* orthorhombic IrPdGe (#62): DFT (r2SCAN) bulk modulus B 191 GPa
* triclinic Ag₂ZrV₅Te₈ (#2): DFT (r2SCAN) bulk modulus B 45 GPa
* cubic La₆Ni₃Pd₃P₁₆S (#218): DFT (r2SCAN) bulk modulus B 104 GPa
* monoclinic Sn₃O₄ (#14): r²SCAN+rVV10 bulk modulus B 42 GPa
* rhombohedral Tl₂InTaS₂ (#160): r²SCAN+rVV10 bulk modulus B 52 GPa
* BiAsO3 (P21/c): r²SCAN+D4 bulk modulus B 35 GPa
* rhombohedral Gd₇ScMo₆O₃₀ (#148): r²SCAN+U bulk modulus B 142 GPa
* tetragonal Y₃InN₄ (#139): DFT (r2SCAN) bulk modulus B 168 GPa
* monoclinic CaFeO₃ (#11): DFT (r2SCAN) bulk modulus B 148 GPa
* FeCoP2 (P21/c): DFT (r2SCAN) bulk modulus B 214 GPa
* rhombohedral Y₃Sc₄Se₈ (#166): DFT (r2SCAN) bulk modulus B 75 GPa
* trigonal SnSeS (#164): r²SCAN+rVV10 bulk modulus B 34 GPa